Calculations on the reaction Rh(MeCp)(chd)* → Rh(cyclo[CH2CHCHCHCHCH])(MeCp)* + H* on Rh(211) precovered with 7.3 CO per nm² (1.78 nm² cell, chd: 1,3-cyclohexadiene) with harmonic transition-state theory on rev-vdW-DF2 (remark: this method missed its lab check on clean surfaces' barriers; the barrier may be too low, as DFT didn't follow the whole path; may be too fast, as any rise to the separated fragments isn't counted) yield a log10(k$_{1}$/s⁻¹), forward step, T = 200 °C of 8.1, a log10(k$_{1}$/s⁻¹), forward step, T = 300 °C of 9.1, a log10(k$_{1}$/s⁻¹), forward step, T = 400 °C of 9.9 and a decadic logarithm of the reactive sticking coefficient at 300 °C in the absence of blocking by the layer of 0.0.
With harmonic transition-state theory on r2SCAN+rVV10//rev-vdW-DF2, we obtain for Ir(acac)(CO)$_{2}$* = Ir(CO)$_{2}$* + acac* on Ir(211) (O precoverage 7.7 nm⁻²) (1.82 nm² cell, acac: acetylacetonate) (remark: the same calculation in rev-vdW-DF2 missed its lab check on clean surfaces' barriers; an adsorbed state may be short-lived; it may split as it lands; may be too fast, as any rise to the separated fragments isn't counted) a log10(k$_{1}$/s⁻¹), forward step, T = 200 °C of 4.7, a log10(k$_{1}$/s⁻¹), forward step, T = 300 °C of 6.3 and a log10(k$_{1}$/s⁻¹), forward step, T = 400 °C of 7.4.